Crystal	Case	Functional	Remark	Initial-state Zn 1s core-level binding energy shift relative to the Zn average in the defect-free film [eV]	Initial-state Zn 1s core-level shift (CLS) from the same atom's binding energy in the pristine structure [eV]
amorphous InGaZnO4	Zn atom (bonded to 4 O; 3.83 Å from the defect) (the lower in shift of 2 such) at an O vacancy holding two H (charge +2; as one H on metal and a hydroxyl; the missing O was bonded to 3 In and 1 Ga; nearest metals In at 2.1 Å, In at 2.2 Å, Ga at 2.3 Å, In at 2.4 Å and Ga at 3.4 Å)	DFT (r2SCAN)	not checked against measurements; a learned potential made the glass; without the cell's charged background, about 0.2 eV higher per unit of positive charge; with the core hole its sign may differ	0.14	0.04